Simulation summary

Li4ZnCdGe2S8 (Amm2) was studied in PET-MAD-S 1.6 (machine-learned potential), where its energy of mixing from Li2CdGeS4 and Li2ZnGeS4 in the I-42m structure equals 5.135 meV/atom.